Simulation summary

r²SCAN gives PtTiO4 (space group I41md) (at 300 K) an a-axis lattice thermal conductivity of a single 100 nm grain of 8.4 W/m·K, a lattice thermal conductivity along the b axis within a single 100 nm grain of 8.4 W/m·K and an intragrain lattice thermal conductivity along c for a grain size of 100 nm of 8.9 W/m·K. r²SCAN predicts that cubic Au₃Er₃Sb₄ (space group I-43d, no. 220) has a vibrational free energy at 50 K of 18 meV per atom, a vibrational free energy at 100 K of 10 meV per atom, a vibrational free energy at 200 K of -19 meV per atom, a vibrational free energy at 298 K of -61 meV per atom, a vibrational free energy at 600 K of -232 meV per atom and a vibrational free energy at 1000 K of -520 meV per atom. r2SCAN+rVV10 predicts that monoclinic B₂Ba₃S₆ (space group C2/c, no. 15) has a vibrational free energy at 50 K of 48 meV per atom, a vibrational free energy at 100 K of 44 meV per atom, a vibrational free energy at 200 K of 27 meV per atom, a vibrational free energy at 298 K of 0.0 meV per atom, a vibrational free energy at 600 K of -122 meV per atom and a vibrational free energy at 1000 K of -341 meV per atom. r2SCAN + SOC predicts that CB electrons in tetragonal ordered Ga₀.₇₅Al₀.₂₅P (space group I-42m, no. 121) has a thermoelectric power at room temperature and a carrier density of 1e+18 cm⁻³ of -524 μV/K, a thermoelectric power at room temperature and a carrier density of 1e+19 cm⁻³ of -328 μV/K, a thermoelectric power at room temperature and a carrier density of 1e+20 cm⁻³ of -147 μV/K and a thermoelectric power at room temperature and a carrier density of 1e+21 cm⁻³ of -43 μV/K.